compound; case; theory; remark; result
hexagonal SiC (4H, P6₃mc) containing 3.8×10²⁰ Al atoms/cm³ in place of 0.781% of the Si atoms; periodic array of neutral dopants, site beside 4 C (hexagonal), at the undoped r2SCAN lattice, site symmetry 3m; r²SCAN; "not checked against measurements; another form is close in energy, and other methods may prefer it"; "average bond length around Al 1.975 angstrom; d_min(Al–NN) 1.972 angstrom; longest Al nearest-neighbor bond length 1.976 angstrom; distance of Al from the ideal lattice position 0.01 angstrom; mean bond distance between the atom to be replaced and its first neighbours in the perfect host crystal 1.888 angstrom; mean normal strain (εxx + εyy + εzz)/3 on freeing the cell 0.044 %"
ZnO:Al (P6_3mc, N_Al = 5.9×10²⁰ cm⁻³, substitutional on 1.39% of the Zn sublattice); ordered neutral dopants, r2SCAN lattice parameters of the pristine host, site symmetry 3m; r²SCAN; not checked against measurements; "average bond length around Al 1.789 angstrom; d_min(Al–NN) 1.788 angstrom; longest Al nearest-neighbor bond length 1.791 angstrom; distance of Al from the ideal lattice position 0.00 angstrom; mean bond distance between the atom to be replaced and its first neighbours in the perfect host crystal 1.973 angstrom"
aluminum-doped R3m InGaZnO4 with a dopant concentration of 1.4×10²¹ cm⁻³ (11.1% of the gallium sites); crystal with Ga and Zn in separate layers, periodic array of neutral dopants, at the undoped r2SCAN lattice, site symmetry m; r²SCAN; "not checked against measurements; the cell's shape limits the site symmetry"; "average bond length around Al 1.868 angstrom; d_min(Al–NN) 1.840 angstrom; longest Al nearest-neighbor bond length 1.916 angstrom; distance of Al from the ideal lattice position 0.01 angstrom; mean bond distance between the atom to be replaced and its first neighbours in the perfect host crystal 1.932 angstrom"
SiGe (F-43m) with Al replacing 0.926% of the Ge atoms (2.2×10²⁰ cm⁻³); ordered alloy at its undoped r2SCAN lattice constants, regularly spaced neutral dopants with local -43m symmetry; r²SCAN; not checked against measurements; "average bond length around Al 2.417 angstrom; distance of Al from the ideal lattice position 0.00 angstrom; mean bond distance between the atom to be replaced and its first neighbours in the perfect host crystal 2.402 angstrom"
Ge (Fd-3m) doped with 0.463 at.% substitutional Al (2.0×10²⁰ cm⁻³); ordered neutral dopants, r2SCAN lattice parameters of the pristine host, site symmetry -43m; r²SCAN; not checked against measurements; "average bond length around Al 2.451 angstrom; distance of Al from the ideal lattice position 0.00 angstrom; mean bond distance between the atom to be replaced and its first neighbours in the perfect host crystal 2.458 angstrom"